Formula, Symmetry, Case, Functional, Remark, ΔHf [eV/atom]
Al5CoNbTi, "P4/mmm, no. 123", -, PBE, -, -0.29
Sn6Cu2Ni3Co, "P-3m1, no. 164", -, LDA, -, -0.22
Pb3S2Se, "P-3m1, no. 164", -, PBE, doubtful: it includes the strain energy of another functional's geometry, -0.54
Hg2Zn5S6Te, R3m, -, PBE+D3, -, -0.62
Ru2BiKO6, "P4/mmm, no. 123", -, revPBE, doubtful: it includes the strain energy of another functional's geometry, -0.91
KTaF6, P42/mcm, -, PBE, doubtful: it includes the strain energy of another functional's geometry, -3.26
ordered InP0.5As0.5, "R3m, no. 160", -, PBE, -, -0.23
Al4Mn4Er3, "Immm, no. 71", -, PBE, -, -0.17
Mg3PbS2Se2, "Cmmm, no. 65", -, PBEsol, -, -1.07
MgGe2HfO5, "P3m1, no. 156", -, rVV10, -, -2.11
ordered Ga0.6Al0.4As, "R3m, no. 160", -, PBE+D4, doubtful: it includes the strain energy of another functional's geometry, -0.36
Bi4PO4I, C2/m, -, PBE+D3, doubtful: it includes the strain energy of another functional's geometry, -0.84
CdZr3, "Pm-3m, no. 221", -, PET-OMat-S (machine-learned potential), -, -0.09
ordered W0.5Mo0.5SeTe, "P3m1, no. 156", -, revTPSS, doubtful: it includes the strain energy of another functional's geometry, -0.39
YHg, R-3m, -, rSCAN, doubtful: it includes the strain energy of another functional's geometry, -0.45
AuSbSe2, P3m1, -, PET-OMAD-S (machine-learned potential), -, 0.12
SnZnPbSe4, "I-4, no. 82", -, rev-vdW-DF2, doubtful: it includes the strain energy of another functional's geometry, -0.36
Sc3InN4, C2/m, C2/m order with 46% unlike pairs, PET-OMat-S (machine-learned potential), -, -1.38
ordered MgS0.25Se0.25Te0.5, "Amm2, no. 38", -, LDA, -, -1.02
NbZr2TiO8, P-4m2, -, MACE-MPA-0 (machine-learned potential), -, -3.11
Be3HgS2Se2, "Pmm2, no. 25", -, PBEsol, -, -0.69
HfMn4Al8, I4/mmm, -, PBE, -, -0.33
PdCeCd, "P-62m, no. 189", -, PBEsol, -, -0.52
ReMoS2Se2, "P3m1, no. 156", -, LDA, -, -0.61